formula  space group  case  functional  remark  total magnetic moment per atom [Bohr magnetons per atom]
Cu₂MnTiS₂Se₂  Fmm2, No. 42  -  r2SCAN+rVV10  not the ground state  0.6
iron tetranitride  P1̄, No. 2  -  TM  -  0.0
OsNO2F6  Cmmm  at 6 GPa  HSE06+D3(BJ)  -  0.3
EuCo₂Ge₂  I4/mmm, No. 139  -  HSEsol  -  1.4
ZrMnZn₄  F4̄3m, No. 216  -  SCAN+rVV10  -  0.2
VMoF₆  R3̄, No. 148  +2.25% strain applied along the [112̄0] axis  r2SCAN  -  0.6
Ti₃V₂WRh₃Ga₃  Imm2, No. 44  -  PBEsol  -  0.6
Ba3IrO6  C2/m  -  HSE12s  not the ground state  0.3
CoPt₂  Immm, No. 71  in the RhPt₂ lattice  r2SCAN+rVV10  -  0.9
wolframite-type nickel molybdate  -  -  PBEsol+U  not the ground state  0.3
BaCoIrCu  Cm  -  PBEsol  -  0.3
LaMn₂Ga₂  I4/mmm, No. 139  -  PBEsol  not the ground state  1.0